First-principles data

We ran r²SCAN on He at a vacancy trap on the Al sublattice of NiAl (Pm-3m) (He coordinated by 7 Al and 7 Ni, one Ni displaced from its lattice site onto the Al sublattice) (remark: not checked against measurements; the lone vacancy reconstructs, with one Ni atom moved from its own site to a site of Al) and found that its binding energy of interstitial He to the vacancy (positive if they attract, without zero-point energy) is 3.04 eV and its binding energy of interstitial He to the vacancy (positive if they attract, with zero-point energy) is 3.05 eV.
When He at a vacancy trap on the Al sublattice of Ni3Al (Pm-3m) (He in 12-fold Ni coordination) is calculated with RPBE on rescaled r²SCAN geometries (remark: not checked against measurements; run without spin, though r2SCAN would give the crystal moments), the binding energy of interstitial He to the vacancy (positive if they attract, without zero-point energy) is 2.71 eV and the binding energy of interstitial He to the vacancy (positive if they attract, with zero-point energy from r2SCAN) is 2.69 eV.